Simulation summary

Crystal; System; Theory; r(Si–F) (newly formed bond, product) [angstrom]
Si(110), with one H on each top Si atom; etch step (*Si)(*SiH)2SiH + F2(g) → (*Si)(*SiH)2SiF + HF(g) (F2 replacing H), 1.25 nm² cell; r2SCAN+rVV10; 1.62